Computed values

DFT-r2SCAN run on CaHfV2O8 [I-4m2, #119] finished: lattice constant a = 6.984 Å, lattice parameter c = 6.129 Å
DFT-HSE06 run on Co3Ni3In2 [Fmmm, #69] finished: net magnetization = 0.80 μ_B/atom
HSE12s run on Ba2AuO4 [I4/mmm, #139], (001) face, 12.9 Å slab (remark: doubtful) finished: workfunction = 3.09 eV
DFT-r2SCAN run on HgTe [F-43m], Ge substituting for Te, 1 in 27 (remark: doubtful) finished: net μ_spin per cell = 0.498 Bohr magnetons, maximum spin magnetic moment on a single atom = 0.058 Bohr magnetons
RS-DDH run on gamma-Na2MoO4 finished: calculated largest energy gap near the Fermi level = 7.748 eV, calculated E_LUMO − E_HOMO = 7.748 eV; vs experimental value: Na2MoO4 (Fd-3m): optical gap = 4.57 eV (absorption edge from [F(R)hv]^2 plot, UV-Vis diffuse reflectance)
PBEsol+DMFT run on Cs2CdNiF6 [Fm-3m, #225] (remark: not the ground state) finished: largest persistent d-electron local moment in the paramagnet = 1.938 Bohr magnetons, maximum instantaneous local moment of a d shell = 1.954 Bohr magnetons
DFT (LDA) run on Ga7P5Sb2 [Cm], Sn substituting for Ga (site 3 of 7), 1 in 21 finished: calculated E_LUMO − E_HOMO = 0.000 eV
DFT-HSE06 run on SnGe2 [I41/amd, #141], (001) face, H-terminated 9.0 Å slab (remark: doubtful: it includes the strain energy of another functional's geometry) finished: surface formation energy with respect to the bulk and H2 molecules = 0.450 J m⁻²